Calculations on the (100) surface of Co2ZrGe2 in I4/mmm (5.7 Å film) with r2SCAN yield a work function φ of 4.48 eV.
With HSE06, we obtain for the (0001) face of Mg₃YSc₃ in #176 (5.2 Å film) a work function φ of 3.59 eV.